First-principles data

| formula | space group | system | method | remark | result |
|---|---|---|---|---|---|
| MgGeO3 | C2/m | (100) surface, 16.0 Å film | DFT (PBEsol) | - | electron affinity 4.55 eV |
| Zr3TiO8 | I-42m | - | MACE-MPA-0 (machine-learned potential) | - | formation energy -3.42 eV/atom |
| L12 NiPt3 | Pm-3m | - | DFT (PBE) | - | net magnetic moment 0.29 μB/atom |
| As1 B2 Sb1 | R3m | (11-20) face, 5.3 Å slab | DFT (PBE) | doubtful: it includes the strain energy of another functional's geometry | surface energy 1.22 J/m2 |